Calculated properties

[GGA-PBEsol] α-cristobalite SiO2(101) with 4.9 single silanols per nm², band of the bend of OH bonded to Si (mixed with the Si-O stretch of OH bonded to Si; the 3rd highest in wavenumber of 3 such; one mode per cell) at the reacting site after the step O-H* + SiMe2(NMe2)2 → O-SiMe(NMe2)2* + CH4, 1.6 nm² cell (remark: such values missed their lab check in r2SCAN+rVV10; the product may have lower forms): harmonic wavenumber = 887 cm-1